YLi2B2C [I4/mmm] by PET-OMat-S (machine-learned potential) → elastic constant C44 26.07 GPa, Poisson's ratio (Hill average) 0.295
Sr2MnO4 [I4/mmm], under uniaxial strain of -2% in the [110] direction by GGA-PBEsol (remark: doubtful) → hole mass (harmonic mean over directions) 3.032 m_e